Simulation summary

NbLiO$_3$ [#161], LiNbO$_3$ structure, sheared on the (01$\bar{1}$2) plane in the [01$\bar{1}$$\bar{1}$] direction, all other stresses zero; r²SCAN; lowest vibrational frequency of a small supercell strained 15.8% in shear (rigid translations removed, imaginary shown as negative): 2.94 THz
a single Cu adatom on Co(0001) under 1.5% of biaxial tension; r2SCAN+rVV10 (remark: not checked against measurements); adatom migration barrier for hopping in the most favorable direction: 0.070 eV